Simulation summary

LaB6(111)/SrHg(111) interface by r2SCAN+rVV10 → separation work 1.48 J m-2, shortest film–substrate distance 2.87 angstrom, CPD 1.55 eV